We ran PBE+D3(BJ) on the γ-copper monoiodide(110) surface [F$\bar{4}$3m] (6.3 Å thick film) and found that its surface formation energy is 0.25 J m-2.
When a Sn dopant on an Al site in Ge$_{2}$SbAlTe$_{5}$ [P3m1] (1 of 4 replaced) is calculated with rVV10, the calculated energy separation between the highest filled and lowest empty states is 0.000 eV.
When Cl substituting for S in PbS [P63mc] (1 in 18) is calculated with rev-vdW-DF2, the a-axis lattice constant is 4.126 Å, the unit-cell edge length c is 7.382 Å, the ⟨d⟩ from the doped site to its 6 NNs is 3.147 Å and the volume change per atom is -0.051 %.
We ran DFT-PBE on the orthorhombic yttrium orthochromite(100) surface (5.6 Å thick film) (remark: not the ground state) and found that its maximum atom-resolved spin moment is 2.717 μB.